Computed values

Q: What does DFT-PBE give for a neutral missing Ta atom (VTa) in Co2Ta in R-3m, #166 (biaxially strained by +1% in the (111) plane, cell of 24 atoms)?
A: The electronic DOS in a window of about ±0.4 eV centered on the Fermi energy is 1.401 states/eV per atom, the spin polarisation in the vicinity of the Fermi level is -17.94 %, the net spin magnetisation per cell is 6.079 μ_B and the maximum spin magnetic moment on a single atom is 0.602 μ_B.

Task: estimate the DFT-PBEsol result for FeB-type TiSi (100) (6.5-Å-thick slab).
Answer: mean nearest-neighbour (NN) spacing 2.428 Å, slab thickness between the outermost nuclei 4.801 Å and min. internuclear distance 2.364 Å